Simulation summary

Within transition-state theory on r²SCAN+rVV10, the reaction Ru(EtCp)* + H2 → RuH* + EtCpH on methylated amorphous SiO2 (a model of SiOCH), with 2.8 Si-CH3 and 1.4 OH per nm², carrying the product of O-H* + Ru(EtCp)(dmpd) → O-Ru(EtCp)* + Hdmpd (supercell area 1.45 nm², p_gas = 10 Pa) (remark: not checked against measurements; from a constrained structure, not a true saddle; one patch of a glass that a learned potential made; the precursor's own reaction is doubtful; the slab may have a lower form; with estimated vibrations) is found to have a log10 of the frequency factor for reaction of the adsorbed molecule in s⁻¹ at 250 °C of 13.1 and a log10 of the rate constant from the adsorbed state in s⁻¹ at 250 °C of 6.2.